DFT results

crystal	space group	case	functional	average volume per atom [A^3/atom]
Al4P3As	P-4m2	+0.8% uniaxial strain along [100]	GFN1-xTB (tight binding)	22
La₂Rh intermetallic	P3̄m1	-	rev-vdW-DF2	32